Calculated properties

Within r2SCAN+rVV10 shifted to the HSE06 gap, monoclinic CdMg₂Se₃ in #9 is found to have a direct absorption edge (α = 1 μm⁻¹) of 2.92 eV, a calculated offset of the absorption onset above the band gap of 0.03 eV, a direct absorption edge (α = 10 μm⁻¹) of 3.91 eV, a direct-transition absorption coefficient α(589 nm) of 0.00 per μm and an ideal solar cell efficiency η (thickness L = 0.5 μm, direct absorption) of 5.5 %.
Within r2SCAN meta-GGA, orthorhombic Cu₂Tl₂S₃ in #62 is found to have an electron effective mass for density of states calculations of 0.84 m_e, an effective DOS N_c (T = 300 K) of 1.9e+19 per cm³, an energy of the next conduction band above the lowest one of 0.00 eV, a hole effective mass of 1.5 m_e, a m*_DOS,h of 5.1 m_e and a N_v at 300 K of 2.9e+20 per cm³.
Within r2SCAN+rVV10, triclinic C₁₅H₁₃BrO₄ in #2 is found to have an energy offset between the first and second valence bands of 0.00 eV.
Within r2SCAN meta-GGA, orthorhombic NiLaCa in #63 is found to have a hyperbolic window width of 0.00 eV and a mean imaginary part of the interband dielectric function from 800 to 2500 nm of 33.
triclinic C₁₂H₁₅N₅O₃ in #2 was studied in r2SCAN+rVV10 shifted to the HSE06 gap, where its n (λ = 589 nm, E at 35° to a) equals 1.51, its real part of the refractive index at 589 nm with the electric field 48° off the b axis equals 1.84 and its refractive index (589 nm, 21° from c) equals 2.04.
Within r2SCAN meta-GGA, triclinic Ga₂Au₂Cu₅ in #2 is found to have a calculated band gap of 0.00 eV.
Within r2SCAN meta-GGA, monoclinic Pu₃CaRb₂O₁₂ in #5 is found to have a minimum Pu–O interatomic distance of 1.83 angstrom, a minimum Ca–O interatomic distance of 2.30 angstrom and a minimum Rb–O interatomic distance of 3.06 angstrom.
Within r2SCAN meta-GGA, tetragonal GaNi₅Sc₂B₂ in #127 is found to have a minimum Ni–B interatomic distance of 2.09 angstrom, a minimum Sc–B interatomic distance of 2.51 angstrom and a minimum Ni–Ga interatomic distance of 2.55 angstrom.
Within r2SCAN+rVV10 shifted to the HSE06 gap, rhombohedral CuK₂RbCs₂Sb₂ in #166 is found to have a calculated offset of the absorption onset above the band gap of 0.34 eV, a direct absorption edge (α = 10 μm⁻¹) of 2.35 eV, a direct-transition absorption coefficient α(589 nm) of 0.92 per μm and an ideal solar cell efficiency η (thickness L = 0.5 μm, direct absorption) of 16.9 %.
Within r2SCAN meta-GGA, tetragonal InY₂La in #123 is found to have a minimum Y–In interatomic distance of 3.26 angstrom and a minimum La–Y interatomic distance of 3.67 angstrom.
Within r2SCAN meta-GGA, monoclinic Pd₂Sc₂Ge in #15 is found to have a minimum Pd–Ge interatomic distance of 2.59 angstrom and a minimum Sc–Pd interatomic distance of 2.74 angstrom.
orthorhombic Al₅Pd₂La in #71 was studied in r2SCAN meta-GGA, where its modulus of elasticity in shear equals 54.5 GPa, its E equals 139 GPa, its Poisson ratio equals 0.27, its density ρ equals 5.44 g/cm³, its inverse volume compressibility equals 101 GPa and its universal anisotropy factor A_U equals 0.15.